Within HISS, a (110) slab of Hf5VRu4 (No. 123) (4.5 Å slab) (remark: not the ground state; doubtful: it includes the strain energy of another functional's geometry) is found to have a surface energy of 2.47 J/m2. Within MS-B86bl, a (001) slab of In3Se2S2 (No. 12) (19.9 Å slab) (remark: doubtful: it includes the strain energy of another functional's geometry) is found to have a surface energy of 0.12 J/m2.